Computed values

Within PBE, Fe$_{3}$Mn in P4/mmm, #123 is found to have an electronic DOS in a window of about ±0.2 eV centered on the Fermi energy of 0.987 states/eV per atom, a spin polarization ratio near the Fermi energy of 43.62 % and a maximum local spin moment of 2.231 μB. Hg$_{2}$SrTl in Fm-3m, #225 was studied in PBEsol, where its electronic DOS in a window of about ±0.2 eV centered on the Fermi energy equals 0.505 states/eV per atom and its average band velocity magnitude at E$_{F}$ equals 8.796 10⁵ m/s. Within PBEsol, Fe$_{4}$ScY in F-43m, #216 (-1.5% biaxial strain parallel to (001)) is found to have an electronic DOS in a window of about ±0.2 eV centered on the Fermi energy of 0.796 states/eV per atom, a spin polarization ratio near the Fermi energy of 10.05 %, a maximum local spin moment of 1.592 μB, a strain energy of 3.883 meV atom⁻¹ and a mean in-plane normal stress in the tension-positive convention of -3.063 GPa. Within r2SCAN, Au (at 4 gigapascals) is found to have an electronic DOS in a window of about ±0.2 eV centered on the Fermi energy of 0.265 states/eV per atom and an average band velocity magnitude at E$_{F}$ of 14.27 10⁵ m/s. Nb$_{2}$WC$_{3}$ in P-3m1, #164 (at 10 gigapascals) was studied in PBE, where its electronic DOS in a window of about ±0.2 eV centered on the Fermi energy equals 0.398 states/eV per atom. TaRu2Ag in Fm-3m was studied in SCAN, where its electronic DOS in a window of about ±0.2 eV centered on the Fermi energy equals 1.340 states/eV per atom and its average band velocity magnitude at E$_{F}$ equals 2.810 10⁵ m/s. Within PBEsol, Mo$_{3}$W$_{4}$Ta in Cmmm, #65 is found to have an electronic DOS in a window of about ±0.2 eV centered on the Fermi energy of 0.457 states/eV per atom. Co$_{4}$Mn$_{3}$ in R-3m, #166 was studied in PBEsol, where its electronic DOS in a window of about ±0.2 eV centered on the Fermi energy equals 1.570 states/eV per atom. ZrSi$_{3}$C$_{2}$Ge$_{2}$ in P3m1, #156 was studied in rev-vdW-DF2, where its electronic DOS in a window of about ±0.2 eV centered on the Fermi energy equals 0.302 states/eV per atom. SnSi2 in I4/mmm (-2.25% biaxial strain in the (110) plane) was studied in PBEsol, where its electronic DOS in a window of about ±0.2 eV centered on the Fermi energy equals 0.453 states/eV per atom, its average band velocity magnitude at E$_{F}$ equals 12.96 10⁵ m/s and its mean in-plane normal stress in the tension-positive convention equals -3.878 GPa. Sn$_{2}$Au$_{3}$Ag$_{3}$ in R3m, #160 was studied in PBE, where its electronic DOS in a window of about ±0.2 eV centered on the Fermi energy equals 0.275 states/eV per atom. TiZrGe$_{2}$Si$_{2}$ in C2, #5 was studied in PBE, where its electronic DOS in a window of about ±0.2 eV centered on the Fermi energy equals 0.362 states/eV per atom. NiAgCu2 in I-4m2 was studied in r2SCAN, where its electronic DOS in a window of about ±0.2 eV centered on the Fermi energy equals 0.446 states/eV per atom and its average band velocity magnitude at E$_{F}$ equals 6.055 10⁵ m/s. Within vdW-DF-C09, hcp Ti (-2.4% biaxial strain parallel to (0001)) is found to have an electronic DOS in a window of about ±0.2 eV centered on the Fermi energy of 1.026 states/eV per atom, an average band velocity magnitude at E$_{F}$ of 2.789 10⁵ m/s, a strain energy of 14.35 meV atom⁻¹ and a mean in-plane normal stress in the tension-positive convention of -5.646 GPa. Mo$_{2}$WGeSi$_{5}$ in Cm, #8 (uniaxially strained by -1.2% along [010]) was studied in LAK, where its electronic DOS in a window of about ±0.2 eV centered on the Fermi energy equals 0.066 states/eV per atom. Y$_{2}$AgGe$_{2}$ in P4/mbm, #127 (-1% biaxial strain parallel to (100)) was studied in PBEsol (remark: doubtful: the average over energy may be far from the value at the Fermi level itself, and can even change the other way), where its electronic DOS in a window of about ±0.2 eV centered on the Fermi energy equals 0.510 states/eV per atom. A sheet of Hf2Te3S3 (+1% biaxial strain in its plane) was studied in PBE, where its electronic DOS in a window of about ±0.2 eV centered on the Fermi energy equals 0.191 states/eV per atom. Zr$_{4}$CN$_{3}$ in Pm-3m, #221 (at 7.5 gigapascals) was studied in PBEsol, where its electronic DOS in a window of about ±0.2 eV centered on the Fermi energy equals 0.283 states/eV per atom, its G$_{H}$ equals 187.1 GPa, its E$_{VRH}$ equals 463.1 GPa, its C11 equals 647.9 GPa, its C12 equals 116.8 GPa and its C44 equals 147.6 GPa. Within LDA, TaRu3 in Pm-3m is found to have an electronic DOS in a window of about ±0.2 eV centered on the Fermi energy of 1.154 states/eV per atom and an average band velocity magnitude at E$_{F}$ of 4.685 10⁵ m/s. Within PBEsol+D3(BJ), AlB$_{3}$Sb$_{2}$P$_{2}$ in Pmm2, #25 is found to have an electronic DOS in a window of about ±0.2 eV centered on the Fermi energy of 0.196 states/eV per atom. Ga$_{2}$Sn$_{2}$S$_{5}$ in P-3m1, #164 was studied in rev-vdW-DF2, where its electronic DOS in a window of about ±0.2 eV centered on the Fermi energy equals 0.180 states/eV per atom. Within LAK, Ni$_{3}$Co$_{3}$Fe$_{2}$ in P4mm, #99 is found to have an electronic DOS in a window of about ±0.2 eV centered on the Fermi energy of 0.616 states/eV per atom, a spin polarization ratio near the Fermi energy of -61.89 % and a maximum local spin moment of 3.192 μB. Within r2SCAN+rVV10, MoNbSe$_{2}$Te$_{2}$ in P3m1, #156 is found to have an electronic DOS in a window of about ±0.2 eV centered on the Fermi energy of 0.530 states/eV per atom. NbTaK$_{2}$S$_{6}$ in P4/m, #83 (at 6 gigapascals) was studied in PBEsol, where its electronic DOS in a window of about ±0.2 eV centered on the Fermi energy equals 0.254 states/eV per atom.